Simulation summary

- tetragonal H1 N1 Zr1 (space group P4222): LAK (remark: doubtful: it includes the strain energy of another functional's geometry) formation energy from the elements -1.05 eV/atom